| Crystal | Symmetry | System | Functional | Lowest optical-branch frequency at the BZ center (negative for an imaginary mode) [1/cm] |
|---|---|---|---|---|
| Al3Ga3InP4Sb3 | Cm | +3% biaxial (001) strain at constant perpendicular cell length | r2SCAN | 44.82 |